Within PBEsol on r²SCAN+rVV10 geometries, a free-standing HfO<sub>2</sub> slab (parent phase: polar orthorhombic Pca21, orientation: (011), cation layers: 8) (polar axis c, with 3 NH3 taken up on each face per 37 Å² cell) (remark: not checked against measurements) is found to have a bulk energy difference ΔE, parent phase minus monoclinic (P21/c) phase of 60.0 meV per cation.